[PBEsol] monoclinic Cd₂SeTe₂Zn (space group #8), P_Se center, 1 in 6: energy of substitution = 1.7 eV
[BEEF-vdW] MgBeZn2O4 (space group I-42m), (100) surface, 11.0 Å film: E_vac − E_VBM = 6.4 eV